[ωB97M-V/SMD//B3LYP-D4] the aqueous oxidation of the Ge-Si bond of Ge(OH)3-SiH3 (a cluster model of SiGe) by peracetic acid with HF, 3 further explicit waters, etchant at 1 mol/L, its parts already together, multistep oxidation (remark: this method missed its lab check): electronic energy of the seventh intermediate relative to the separated reactants (with the bond broken and nothing in its place) = -60.0 kJ/mol, electronic energy of the eighth intermediate relative to the separated reactants (with the bond broken and nothing in its place) = -73.1 kJ/mol, electronic energy of the ninth transition state relative to the separated reactants (Ge-O forms, O-O breaks and 3 H transfers) = -30.1 kJ/mol, electronic energy of the product complex relative to the separated reactants = -522.3 kJ/mol